DFT results

r2SCAN predicts that a Ga atom (bonded to 5 O; 3.36 Å from the defect) at interstitial H (charge -1; as H on metal; nearest metals Ga at 1.8 Å, In at 2.1 Å, In at 2.3 Å, In at 3.0 Å and Ga at 3.3 Å) in amorphous indium-gallium oxide (1:1 In:Ga) (remark: such values missed their lab check; a learned potential made the glass; usually not the lowest form at this charge) has a ⁷¹Ga quadrupole coupling C_Q (eQV_zz/h) of -14.8 MHz and a ηQ of 0.79.

r2SCAN with semicore states predicts that a Ga atom (bonded to 4 O at 1.81 to 1.88 Å) (the higher in coupling of 2 such) in amorphous indium-gallium oxide (1:5 In:Ga) (quenched sample no. 8, free of defects) (remark: such values missed their lab check; a learned potential made the glass) has a ⁷¹Ga quadrupole coupling C_Q (eQV_zz/h) of 18.8 MHz.

HSE06 on r2SCAN geometries predicts that a Ga atom (bonded to 5 O; 3.68 Å from the defect) at an O vacancy (charge 0; the missing O was bonded to 2 Ga and 1 Zn; nearest metals Ga at 1.4 Å, Zn at 1.7 Å, Ga at 1.8 Å, Zn at 3.3 Å and Ga at 3.5 Å) in amorphous gallium-zinc oxide (2:1 Ga:Zn) (remark: such values missed their lab check; a learned potential made the glass) has a ⁷¹Ga quadrupole coupling C_Q (eQV_zz/h) of -10.3 MHz.

LAK on r2SCAN geometries gives a Ga atom (bonded to 4 O; 3.77 Å from the defect) at an O vacancy holding one H (charge +1; as H on metal; the missing O was bonded to 1 In, 1 Ga and 1 Zn; nearest metals Ga at 1.8 Å, Zn at 1.9 Å, In at 2.3 Å, Ga at 3.2 Å and Ga at 3.5 Å) in amorphous In-Ga-Zn oxide (In:Ga:Zn = 3:2:1) (remark: such values missed their lab check; a learned potential made the glass) a ⁷¹Ga quadrupole coupling C_Q (eQV_zz/h) of -18.3 MHz.

HSE06 on r2SCAN geometries predicts that a Ga atom (bonded to 4 O; 3.92 Å from the defect) at an O vacancy holding one H (charge +1; as H on metal; the missing O was bonded to 1 Ga and 3 Zn; nearest metals Ga at 1.8 Å, Zn at 2.3 Å, Zn at 2.4 Å, Zn at 2.5 Å and Zn at 3.6 Å) in amorphous gallium-zinc oxide (1:2 Ga:Zn) (remark: such values missed their lab check; a learned potential made the glass) has a ⁷¹Ga quadrupole coupling C_Q (eQV_zz/h) of -10.1 MHz.

HSE06 on r2SCAN geometries gives a Ga atom (with a share of the trapped electrons; neighbours O at 1.89, 1.90 and 2.00 Å; nearest metal Ga at 2.65 Å; 1.51 Å from the defect) at an O vacancy (charge 0; the missing O was bonded to 2 Ga and 2 Zn; nearest metals Ga at 1.5 Å, Ga at 1.6 Å, Zn at 2.5 Å, Zn at 2.8 Å and Zn at 3.3 Å) in a-InGaZnO (In:Ga:Zn = 1:1:4) (remark: such values missed their lab check; a learned potential made the glass; includes a lasting rearrangement of the glass; the sign means little, as η is near 1) a ⁷¹Ga quadrupole coupling C_Q (eQV_zz/h) of 18.9 MHz and a ηQ of 0.87.

r2SCAN gives a Ga atom (bonded to 4 O; 3.37 Å from the defect) at an O vacancy holding one H (charge +1; as H on metal; the missing O was bonded to 3 In and 1 Zn; nearest metals In at 2.0 Å, Zn at 2.0 Å, In at 2.3 Å, In at 2.4 Å and Ga at 3.2 Å) in a-InGaZnO (In:Ga:Zn = 2:1:1) (remark: such values missed their lab check; a learned potential made the glass) a ⁷¹Ga quadrupole coupling C_Q (eQV_zz/h) of 17.8 MHz and a ηQ of 0.20.

LAK on r2SCAN geometries predicts that a Ga atom (bonded to 4 O; 2.45 Å from the defect) at interstitial H (charge -1; as a hydroxyl; nearest metals Zn at 2.4 Å, Ga at 2.4 Å, Zn at 2.5 Å, Zn at 2.7 Å and Zn at 2.7 Å) in amorphous gallium-zinc oxide (1:5 Ga:Zn) (remark: such values missed their lab check; a learned potential made the glass; metals trap two of the electrons, and in HSE06 such forms are almost never as stable as charge +1; includes a lasting rearrangement of the glass) has a ⁷¹Ga quadrupole coupling C_Q (eQV_zz/h) of -20.1 MHz.

LAK on r2SCAN geometries gives a Ga atom (bonded to 5 O; 3.92 Å from the defect) at an O vacancy holding two H (charge +2; as one H on metal and a hydroxyl; the missing O was bonded to 3 Ga; nearest metals Ga at 1.9 Å, Ga at 2.0 Å, Ga at 2.1 Å, Zn at 3.0 Å and Ga at 3.1 Å) in amorphous gallium-zinc oxide (5:1 Ga:Zn) (remark: such values missed their lab check; a learned potential made the glass) a ⁷¹Ga quadrupole coupling C_Q (eQV_zz/h) of -17.2 MHz.

HSE06 on r2SCAN geometries predicts that a Ga atom (bonded to 4 O; 3.14 Å from the defect) at interstitial H (charge -1; as H on metal; nearest metals Zn at 1.7 Å, Zn at 1.8 Å, Ga at 3.0 Å, Ga at 3.1 Å and Ga at 3.1 Å) in amorphous gallium-zinc oxide (1:1 Ga:Zn) (remark: such values missed their lab check; a learned potential made the glass; usually not the lowest form at this charge; the sign means little, as η is near 1) has a ⁷¹Ga quadrupole coupling C_Q (eQV_zz/h) of -19.7 MHz.

r2SCAN with semicore states predicts that a Ga atom (bonded to 5 O at 1.78 to 2.31 Å) in amorphous form of Ga2O3 (quenched sample no. 5, free of defects) (remark: such values missed their lab check; a learned potential made the glass) has a ⁷¹Ga quadrupole coupling C_Q (eQV_zz/h) of -30.6 MHz.

HSE06 on r2SCAN geometries gives a Ga atom (bonded to 6 O; 3.80 Å from the defect) at interstitial H (charge -1; as a hydroxyl; nearest metals Ga at 2.3 Å, Ga at 2.5 Å, Ga at 2.5 Å, Ga at 2.6 Å and In at 3.0 Å) in amorphous indium-gallium oxide (1:2 In:Ga) (remark: such values missed their lab check; a learned potential made the glass; metals trap two of the electrons, and in HSE06 such forms are almost never as stable as charge +1; includes a lasting rearrangement of the glass) a ⁷¹Ga quadrupole coupling C_Q (eQV_zz/h) of -11.4 MHz.

r2SCAN gives a Ga atom (bonded to 4 O; 2.55 Å from the defect) at an O vacancy (charge +2; the missing O was bonded to 1 Ga and 2 Zn; nearest metals Zn at 2.3 Å, Zn at 2.4 Å, Ga at 2.5 Å, Zn at 2.9 Å and Ga at 3.0 Å) in a-InGaZnO (In:Ga:Zn = 1:3:6) (remark: such values missed their lab check; a learned potential made the glass) a ⁷¹Ga quadrupole coupling C_Q (eQV_zz/h) of 25.4 MHz and a ηQ of 0.48.

r2SCAN with semicore states predicts that a Ga atom (bonded to 4 O at 1.81 to 1.85 Å) in a-InGaZnO (In:Ga:Zn = 1:4:1) (quenched sample no. 6, free of defects) (remark: such values missed their lab check; a learned potential made the glass) has a ⁷¹Ga quadrupole coupling C_Q (eQV_zz/h) of 22.1 MHz.

LAK on r2SCAN geometries gives a Ga atom (bonded to 4 O at 1.82 to 1.89 Å) in a-InGaZnO (In:Ga:Zn = 5:1:6) (quenched sample no. 7, free of defects) (remark: such values missed their lab check; a learned potential made the glass; the sign means little, as η is near 1) a ⁷¹Ga quadrupole coupling C_Q (eQV_zz/h) of -14.0 MHz.

LAK on r2SCAN geometries predicts that a Ga atom (bonded to 5 O at 1.90 to 2.00 Å) in a-InGaZnO (In:Ga:Zn = 2:1:2) (quenched sample no. 6, free of defects) (remark: such values missed their lab check; a learned potential made the glass) has a ⁷¹Ga quadrupole coupling C_Q (eQV_zz/h) of 12.0 MHz.